Within EAM (force field), Fe3CoPt3Ni5 (Pmm2) (+3% biaxial strain in the (001) plane, other dimensions held) is found to have an energy relative to the unstrained structure of 23.07 meV/atom and a ⟨σ$_∥$⟩ (tension positive) of 9.836 GPa.

InLiCs$_2$I$_6$ (P4/mmm, #123) was studied in MACE-MPA-0 (machine-learned potential), where its mean atomic volume equals 45.7 Å³ per atom.

Si$_2$CO$_6$ (C2, #5) was studied in MACE-MPA-0 (machine-learned potential), where its bulk modulus equals 90 GPa.

Within HSE06, a two-dimensional crystal of WS$_2$ (biaxial strain ε$_∥$ = +1%) is found to have an electron affinity χ of 4.00 eV.

Within PBEsol, Sc$_4$ZnCdO$_8$ (F$\bar{4}$3m, #216) is found to have a lowest optical-branch frequency at the BZ center (negative for an imaginary mode) of 115.8 1/cm, a ⟨ε$_∞$⟩ of 4.579, a long-wavelength index of refraction (isotropic average) of 2.140 and a birefringence (n$_e$ − n$_o$) of 0.000.

ordered Al$_{0.5}$Ga$_{0.5}$Sb (P4/mmm, #123) was studied in PBEsol, where its density equals 6.120 g/cm³, its average nearest-neighbor distance equals 2.837 angstrom, its lattice constant a equals 4.033 angstrom, its length of lattice vector c equals 5.675 angstrom and its mean distance d$_{avg}$ of the 6 nearest atoms from the Sb site equals 2.847 angstrom.

A two-dimensional crystal of Mo$_2$W$_2$S$_5$Se$_3$ (uniaxial strain ε$_{yy}$ = +1.2%, y in-plane and ⊥ shortest lattice vector) was studied in PBEsol (remark: doubtful), where its valence band maximum below the vacuum level equals 5.35 eV.

Within SevenNet-0 (machine-learned potential), ordered Hf$_{0.5}$Ti$_{0.5}$O$_2$ (C2/m, #12) (-1.5% [010] uniaxial strain) is found to have an energy relative to the unstrained structure of 2.006 meV/atom and a stress along the uniaxial loading direction (positive for tension) of -3.278 GPa.

GeSc$_2$Te$_4$ (I$\bar{4}$m2, #119) was studied in MACE-MPA-0 (machine-learned potential), where its mean atomic volume equals 29.6 Å³ per atom.

Within PBEsol, TiZrMg$_2$O$_6$ (Fm$\bar{3}$m, #225) is found to have a ΔH$_f$ of -2.57 eV atom⁻¹.

Within MACE-MPA-0 (machine-learned potential), TiHfSrBaO$_6$ (Pmmm, #47) (-1.5% [001] uniaxial strain) is found to have a mean atomic volume of 13.5 Å³ per atom.

Within SevenNet-l3i5 (machine-learned potential), In$_8$AuSb (C222, #21) (remark: without LO-TO splitting) is found to have a top zone-centre optical mode of 118 1/cm.